Calculated properties

* alpha-quartz silica, V_{Si}-F_{O} pair, charge -3, atom: O with 1 Si at 1.54 Å, 1.8 Å from the defect: HSE06 ΔSCF on r2SCAN geometries (remark: such values missed their lab check; an unsure alignment) EB(O 1s) − EB(O 1s, perfect crystal) -6.31 eV
* amorphous InGaZnO₄ with a surface OH density of 6.9 nm⁻², O atom (bonded to O, and to O of the surface) of intact adsorbed O3, adsorbate coverage of 0.86 per nm²: PBEsol ΔSCF on r2SCAN+rVV10 geometries (remark: not checked against measurements; one small patch, and a learned potential made the glass; the surface is metastable, as it has a lower form; a bond of the surface opens; less sure, as electrons probably drifted into a level that the hole pulls down) O 1s BE shift (reference: O attached to O in O₃ vapor) -2.66 eV